1. intermetallic Zr3Nb (Cmcm, orthorhombic): r2SCAN meta-GGA lightness (L*) 82, CIELAB a* 0.00, yellowness (b*) 3, C* value in CIELAB color space 4
2. tantalum vanadium carbide TaV5C6 (C2/m, monoclinic): r2SCAN meta-GGA N(EF) 0.42 per eV per atom
3. Pb2OClF (Cmme, orthorhombic): r2SCAN meta-GGA C11 94.1 GPa, C12 22.3 GPa, C13 22.0 GPa, C22 57.2 GPa, C23 20.5 GPa, C33 77.6 GPa
4. barium zinc gallium germanide Ba2Zn3GaGe4 (P-4m2, tetragonal): r2SCAN meta-GGA interband contribution to ε2 at 0.5 eV 27, interband contribution to ε2 at 0.75 eV 17, interband contribution to ε2 at 1 eV 14, interband contribution to ε2 at 1.25 eV 14, interband contribution to ε2 at 1.5 eV 17, interband contribution to ε2 at 2 eV 22